| Formula | Space group | System | Method | Remark | Result | expt. |
|---|---|---|---|---|---|---|
| C10H10I4N2Zn | No. 14 | - | CAM-B3LYP | - | computed band gap 4.83 eV | - |
| SiCoGe | No. 62 | - | DFT-PBEsol | - | density of states within about 0.4 eV of the Fermi level 0.586 states/eV per atom | - |
| Y2Co2In | No. 127 | - | DFT-PBEsol | without LO-TO splitting | highest zone-center phonon 261 cm⁻¹ | - |
| Cu2Sc2Se2TeS | No. 1 | - | DFT-r2SCAN | - | formation energy -1.16 eV per atom | - |
| Co6IrGe4 | P3m1 | - | DFT-PBEsol | without LO-TO splitting | highest zone-center phonon 310 cm⁻¹ | - |
| CuAsSeTe | No. 166 | - | r²SCAN+D3(BJ) | - | formation energy 0.00 eV per atom | - |
| Mg2AlTaO6 | No. 146 | - | DFT-HSE06 | - | computed smallest direct gap 6.357 eV; hole mass (harmonic mean over directions) 1.681 m_e | - |
| ZrSe2 (zirconium diselenide) | No. 166 | - | HSE06+D3(BJ) | - | computed band gap 0.96 eV | ZrSe2 (P-3m1): optical gap = 1.2 eV (nominal composition, actually Se-deficient, optical measurements) |
| NaBiSn2O6 | No. 123 | - | SevenNet-l3i5+D3(BJ) (machine-learned potential) | - | formation energy -1.53 eV per atom | - |
| LaYMnRh2 | No. 47 | - | DFT-PBEsol | - | volume 20.2 Å³ per atom | - |
| CrFe5Pd2 | No. 139 | - | DFT-r2SCAN | doubtful: the cells may be in different spin or electronic states, so their differences needn't come from the stated change | magnetic moment 2.36 μB per atom | - |
| CsAgS3 | No. 15 | +1% isotropic strain within the (001) plane | PET-OMat-S (machine-learned potential) | - | volume 31.2 Å³ per atom | - |